r²SCAN+rVV10 run on OH-terminated α-cristobalite SiO2(101) with 4.9 single Si-OH groups per nm², band of the bend of CH bonded to two C and Ru (the 5th highest in wavenumber of 6 such; 2 modes per cell) at the reacting site before the step O-Ru(C5H5)(CO)2* + H2O → O-Ru(OH)(CO)2* + CpH (earlier: RuCpEt(CO)2 binds at O-H and loses Et as C2H6), slab model with a cell area of 1.6 nm² (remark: such values missed their lab check in r2SCAN+rVV10) finished: harmonic vibrational frequency of the band's lowest mode = 936 cm-1, harmonic frequency ω of the band's highest-frequency mode = 950 cm-1